Simulation summary

| formula | space group | case | method | remark | result |
|---|---|---|---|---|---|
| tetragonal Pb2MnNSb | P4/mmm, tetragonal | - | HSE06 | not the ground state | D(E) averaged from about 0.2 eV below to about 0.2 eV above EF 0.284 states/eV per atom; spin polarization P close to the Fermi level -5.98 %; maximum local spin moment 4.278 μ_B |
| hexagonal ReO3 (rhenium oxide) | P6/mmm, hexagonal | - | r2SCAN | - | D(E) averaged from about 0.2 eV below to about 0.2 eV above EF 0.192 states/eV per atom; mean magnitude of the group velocity on the Fermi surface 7.595 10⁵ m/s |
| WAs2 | C2/m | +2.4% biaxial strain in the (100) plane, other dimensions held | LDA | - | D(E) averaged from about 0.2 eV below to about 0.2 eV above EF 0.393 states/eV per atom; total energy per atom referenced to zero strain 21.31 meV per atom; average in-plane normal stress (+ tensile, − compressive) 8.293 GPa |
| tetragonal Pt5PbP (platinum lead phosphide) | P4/mmm, tetragonal | -1.2% biaxial strain in the (110) plane | rev-vdW-DF2 | - | D(E) averaged from about 0.2 eV below to about 0.2 eV above EF 0.355 states/eV per atom |
| ZrPd5Ga | P4/mmm | - | LDA | - | D(E) averaged from about 0.2 eV below to about 0.2 eV above EF 0.179 states/eV per atom |
| tetragonal Nb5Te4 (niobium telluride) | I4/m, tetragonal | +1% biaxial strain in the (001) plane | r²SCAN+rVV10 | - | D(E) averaged from about 0.2 eV below to about 0.2 eV above EF 0.550 states/eV per atom |
| hexagonal Zr-V compound ZrV2 | P6/mmm, hexagonal | - | HSE12s | - | D(E) averaged from about 0.2 eV below to about 0.2 eV above EF 1.039 states/eV per atom |
| rhombohedral Hf5ZrSe3 (hafnium zirconium selenide) | R3, rhombohedral | - | HSE06 | - | D(E) averaged from about 0.2 eV below to about 0.2 eV above EF 0.247 states/eV per atom |
| hexagonal FePtSi (iron platinum silicide) | P6_3/mmc, hexagonal | on the lattice of FeNiSi | mBEEF | - | D(E) averaged from about 0.2 eV below to about 0.2 eV above EF 0.743 states/eV per atom; spin polarization P close to the Fermi level -54.39 %; maximum local spin moment 2.203 μ_B |
| orthorhombic HfMoZr2Si4 (hafnium molybdenum zirconium silicide) | Pmmm, orthorhombic | - | r2SCAN | - | D(E) averaged from about 0.2 eV below to about 0.2 eV above EF 0.464 states/eV per atom |
| trigonal MoPd3Si5 (molybdenum palladium silicide) | P3m1, trigonal | - | r²SCAN+rVV10 | - | D(E) averaged from about 0.2 eV below to about 0.2 eV above EF 0.427 states/eV per atom |
| tetragonal Mn5MoSi2 (manganese molybdenum silicide) | P-4m2, tetragonal | - | r2SCAN | doubtful | D(E) averaged from about 0.2 eV below to about 0.2 eV above EF 0.765 states/eV per atom; spin polarization P close to the Fermi level 27.79 %; maximum local spin moment 2.153 μ_B |
| rhombohedral La-Pd-Cu-Zn compound LaPdCuZn | R3m, rhombohedral | -1.5% biaxial strain in the (0001) plane | WC | - | D(E) averaged from about 0.2 eV below to about 0.2 eV above EF 0.622 states/eV per atom; mean magnitude of the group velocity on the Fermi surface 4.889 10⁵ m/s |
| WRu4NiAl2 | R-3m | -1.2% biaxial strain in the (10-10) plane | PBEsol | - | D(E) averaged from about 0.2 eV below to about 0.2 eV above EF 0.693 states/eV per atom; total energy per atom referenced to zero strain 5.656 meV per atom; average in-plane normal stress (+ tensile, − compressive) -5.782 GPa |
| TaPt6Sn | P4/mmm | -4.5% biaxial strain in the (001) plane, other dimensions held | LDA | - | D(E) averaged from about 0.2 eV below to about 0.2 eV above EF 0.573 states/eV per atom |
| trigonal HgCuSSe | P3m1, trigonal | - | PBEsol | - | D(E) averaged from about 0.2 eV below to about 0.2 eV above EF 0.528 states/eV per atom |